Compound  Space group  System  Theory  Nearest-neighbor distance averaged over all atoms [Å]  Slab thickness between the outermost nuclei [Å]  Shortest interatomic contact [Å]
ε-FeSi  P2_13, No. 198  (001) face, thickness t = 8.8 Å  r2SCAN meta-GGA  2.296  7.632  2.259
PbSn2SSe2  P-3m1, No. 164  (10-10) face, thickness t = 14.5 Å  DFT (PBEsol)  2.783  13.44  2.665